First-principles data

Task: estimate the PBE0-D3(BJ) result for the gas-phase reaction ReO3Me + NH3 → ReO3(NH2) + CH4.
Answer: absolute value of the TS imaginary frequency 1476 cm⁻¹, d(N-H) of the breaking bond in the transition state 1.284 Å, d(Re-C) of the breaking bond in the transition state 2.448 Å, d(C-H) of the forming bond in the transition state 1.390 Å and d(Re-N) of the forming bond in the transition state 2.106 Å

Q: What does RPBE ΔSCF on r2SCAN+rVV10 geometries give for an N atom (bonded to 2 C and Si) of gaseous trimethyl(pyrrolidino)silane (SiMe3(NC4H8)) (isolated molecule)?
A: The vacuum-referenced N 1s core-level binding energy calibrated against one experimental peak is 403.29 eV and the N 1s binding energy shift relative to N bonded to 3 H in gas-phase NH₃ is -2.23 eV.

Task: estimate the transition-state theory on optB88-vdW//r2SCAN+rVV10 result for MoCl5 adsorbed on a full inhibitor layer of CF3C2H4SH (bound by CF3C2H4SH + NH2* → C3H4SF3* + NH3; 3.4 per nm²) on amorphous Si3N4 with 4.3 NH2 and 4.3 NH per nm² (1.16 nm² cell) (remark: not checked against measurements; one patch of a glass that a learned potential made; the slab has a lower form; with estimated vibrations).
Answer: Arrhenius parameter E_a of molecular desorption at 400 °C 0.64 eV, common logarithm of k_des in s⁻¹ for the molecularly adsorbed species leaving intact at 250 °C 10.3, common logarithm of k_des in s⁻¹ for the molecularly adsorbed species leaving intact at 400 °C 11.7 and common logarithm of k_des in s⁻¹ for the molecularly adsorbed species leaving intact at 550 °C 12.6

Task: estimate the r2SCAN+rVV10 result for HNMe2 adsorbed on bare monoclinic ZrO2(-111) (coverage 0.75 per nm², intact).
Answer: electronic adsorption energy ΔE_ads, exothermic negative -1.57 eV

Q: What does PBE0-D3(BJ)/SMD//B3LYP-D4 with no outer waters give for the aqueous conversion of [Fe(C2H3O2)2(H2O)4]⁺ (octahedral, sextet, ligand bound by 2 carboxyl O) to [Fe(C2H3O2)2(H2O)3]⁺ (pentagonal bipyramidal, sextet, ligand bound by 4 carboxyl O) (balanced by liquid water; ligand, in any protonation state: acetate) (remark: not checked against measurements)?
A: The standard-state Gibbs free energy change (25 °C) is 7.0 kJ mol⁻¹.

Q: What does r2SCAN-D4//ωB97X-D3(BJ) give for I⁻ formation from gaseous ZrI₃ by electron-induced ion-pair dissociation, leaving ZrI₂⁺ (remark: not checked against measurements)?
A: The thermodynamic threshold energy at 0 K is 7.70 eV.

Q: What does RPBE on r2SCAN+rVV10 geometries give for a shorted capacitor of wurtzite AlN (0001) between Ni-ended NiSi2(001) electrodes (8 cation planes thick, fluorite-type NiSi2 strained to fit the film, abrupt single-domain model) (remark: the same calculation in r2SCAN+rVV10 missed its lab check; an electrode reconstructed; includes any change in the interface's bonding)?
A: The change in the interfacial barrier E_C − E_F on ferroelectric switching (P away from minus toward the electrode) is 0.68 eV.

Q: What does transition-state theory on rev-vdW-DF2//r2SCAN+rVV10 give for the reaction Ge-H* + HfCl4 → Ge-Cl* + HfHCl3 on H/Si₀.₅Ge₀.₅(100)-(2×1) (two H per dimer, one on each atom) (1.22 nm² cell, gas at 10 Pa) (remark: this method missed its lab check on sticking probabilities; one random arrangement of the alloy; with estimated vibrations)?
A: The log10 of the surface reaction rate constant relative to the adsorbed state, k in s⁻¹, T = 250 °C is 1.9.

Task: estimate the r2SCAN on r2SCAN+rVV10 geometries result for a surface W atom (bonded to 10 W, and to Cl of the adsorbate; level with the adsorbate-free surface's top heavy atom; one of 10 alike) beside the adsorbed product of the step MoCl3* → MoCl2* + Cl* (earlier: MoCl5 dissociates at its bond to Cl, then the fragment gives Cl to the face) on bare (110)-oriented tungsten surface (coverage 0.88 per nm²) (remark: one Cl had left the Mo atom beforehand, which the equation doesn't show; the product may have lower forms).
Answer: Q_Bader of W (ground state) 0.16 e, final-state Bader charge of W, including the core-hole charge -0.40 e and peak-to-peak variation of the initial-state tungsten 4f7/2 shift among like atoms 0.19 eV

Task: estimate the HISS result for C substituting for N (CN) in aluminium nitride (net spin 0 μB at charge +3 and 1 μB at charge +2) (remark: one charge is never the lowest (negative U); a lower electronic state was found; the spin is unsure; such values missed their lab check).
Answer: FWHM at 0 K of the luminescence from electron capture by a centre of charge +3 0.65 eV

Task: estimate the LDA on r2SCAN+rVV10 geometries result for a free-standing (001)-cut membrane of rutile-structured TiO₂ (P42/mnm) comprising 10 cationic layers (2×2 cell, with 12 H2O taken up on each face per 84 Å² cell) (remark: not checked against measurements; some molecules are loosely bound and turn easily; sensitive to the arrangement of H).
Answer: magnitude of the vacuum-level step across the film 0.03 eV

Q: What does ωB97M-V/SMD//B3LYP-D4 give for the aqueous oxidation of the Ge-Ge bond of GeH3-GeH3 (a cluster model of germanium) by HO2⁻ (3 further explicit waters, etchant at 1 mol/L, one-step oxidation) (remark: this method missed its lab check; probably too high, as this functional overestimates saddles with a long O-O bond)?
A: The Gibbs energy of the transition state relative to the separated reactants (2 Ge-O bonds form, Ge-Ge breaks, O-O breaks and H transfer, 25 °C) is 122.6 kJ/mol.